Calculated properties

HSE06 hybrid DFT gives FeTi2Si2 in Immm, orthorhombic (under +3% shear between [001] and [010]) a near-Fermi-level density of states (DOS, window half-width ≈ 0.2 eV) of 0.488 states/eV per atom, a total energy per atom referenced to zero strain of 4.679 meV/atom and a τ_shear of 3.730 GPa. PET-OMat-S (machine-learned potential) gives Ti2Nb2RuAl7 in Imm2 a Voigt–Reuss–Hill shear modulus of 67.02 GPa, a VRH Young's modulus of 171.5 GPa, a Voigt-Reuss-Hill Poisson ratio ν_VRH of 0.280, a longitudinal acoustic velocity (polycrystalline average) of 6.625 km/s, a polycrystalline transverse sound velocity of 3.663 km/s and a ΘD (elastic) of 483.9 K. WC predicts that Ca2MnO3 in Immm, orthorhombic (+3.6% uniaxial deformation along [010]) has a magnetic moment per atom of 0.00 μ_B/atom. DFT (PBEsol) predicts that Al2Ga3N3As2 in C2 (+3% biaxial strain in the (001) plane) has an atomic volume of 15.1 Å^3/atom. vdW-DF3-opt2 predicts that Ag3Hg in Pm-3m, cubic has a near-Fermi-level density of states (DOS, window half-width ≈ 0.2 eV) of 0.276 states/eV per atom and a mean carrier speed at the Fermi energy of 12.00 10⁵ m/s. GFN1-xTB (tight binding) gives WSi4C5 in R3m an atomic volume of 11.8 Å^3/atom. HSE06 hybrid DFT predicts that NaLaTl2I6 in R3, rhombohedral has an effective mass of electrons of 1.57 m0. SCAN predicts that Sr4Zr3O10 in I4/mmm (+3% uniaxial strain along [100], other dimensions held) has an effective mass of electrons of 0.55 m0. HSE06 hybrid DFT gives HfZr2Ru4Ge2Si2 in Immm, orthorhombic a near-Fermi-level density of states (DOS, window half-width ≈ 0.4 eV) of 0.407 states/eV per atom. DFT-LDA gives NbW4Si3C8 in P3m1, trigonal (remark: doubtful: it includes the strain energy of another functional's geometry) a ΔHf of 0.33 eV/atom. DFT-LDA predicts that PbHgZn2Te4 in P3m1 has a mh* (harmonic average over directions) of 0.452 m0. TPSS predicts that CsKCa2As2 in P4mm has an absorption edge at α = 10 μm⁻¹ of 2.264 eV, an optical reflectivity at a wavelength of 589 nm of 28.39 %, a refractive index n (λ = 589 nm) of 3.253, an optical constant k at λ = 589 nm of 0.285, a refractive index n (λ = 193 nm) of 1.137 and an optical constant k at λ = 193 nm of 1.179. HSE06 hybrid DFT predicts that TiVSTe3 in P3m1 (on the lattice of TiTaSTe3) has a magnetic moment per atom of 0.28 μ_B/atom. GFN1-xTB (tight binding) predicts that Ga2Al2NAs3 in P-4m2, tetragonal (+2.25% (001) biaxial strain) has an atomic volume of 20.1 Å^3/atom. HSE06 hybrid DFT gives Rb2CdGe in Cmcm, orthorhombic a calculated min. direct gap of 0.695 eV. r2SCAN+rVV10 predicts that Mo2WVSe5Te3 in Pm, monoclinic (under 6 GPa) (remark: doubtful: the average over energy may be far from the value at the Fermi level itself, and can even change the other way) has a near-Fermi-level density of states (DOS, window half-width ≈ 0.4 eV) of 0.316 states/eV per atom.